Simulation summary

Task: estimate the rev-vdW-DF2 result for the band of the skeletal bend at N bonded to two C, Ru and Ti (mixed with the Ti-N stretch of N bonded to two C, Ru and Ti; the higher in wavenumber of 2 such; one mode per cell) at the reacting site after the step Ti(NMe2)4 → Ti(NMe2)3* + NMe2* on Ru(0001) with a (2×2) O adlayer at quarter-monolayer coverage in hcp hollows (A_cell = 1.0 nm²) (remark: such values missed their lab check in r2SCAN+rVV10; the product may have lower forms).
Answer: harmonic wavenumber 493 cm-1

Q: What does r2SCAN+rVV10 give for a top Hf atom (originally bonded to 6 F; already out on the surface, 6.3 Å from its lattice site) carrying 3 SCH3 (the surface has 3 F fewer) on fluorinated monoclinic HfO2(-111), with 18.3 F per nm² (in a rebuilt form of the surface, 1.31 nm² cell) (remark: includes a rearrangement of the surface; the surface has many rebuilt forms, and lower ones may exist; the surface is metastable, as it has a lower form)?
A: The Bader charge of the Hf atom is 2.49 e, the total Bader charge of the ligands is -1.40 e, the outward displacement of the Hf atom is -0.16 Å, the length of the Hf atom's shortest bond to the surface is 2.21 Å and the number of the Hf atom's remaining bonds to the surface is 2.

Task: estimate the r2SCAN on r2SCAN+rVV10 geometries result for an unsupported 5-cation-layer HfO₂ (101) slab cleaved from the tetragonal P42/nmc phase (orientation given for a 3.6 × 3.6 × 5.2 Å bulk cell, each surface carrying 5 adsorbed H₂O per 45 Å²) (remark: not checked against measurements; it may have no barrier to the lower form; only metastable).
Answer: energy relative to the bulk monoclinic (P21/c) phase and free H2O at 0 K -11.2 meV per cation

Task: estimate the HSE06-D3(BJ)//r2SCAN+rVV10 with a ωB97M-V cluster correction result for the etch step (*O)3SiF + HCl(g) + H2O(g) → (*O)2SiClF + *OH + H2O(g) (HCl breaking the Si-O back bond, with H2O as the proton's relay) on SiO₂(101) surface in the α-cristobalite phase with a silanol number of 4.9 OH/nm² (single silanols) (1.63 nm² slab model) (remark: r2SCAN+rVV10 missed its lab check on barriers; a better way to the gas may need less; a higher saddle may lie on the way; a proton is already shared or passed in the adsorbed state).
Answer: overall barrier (largest rise from any state to a later one, desorption included) 2.12 eV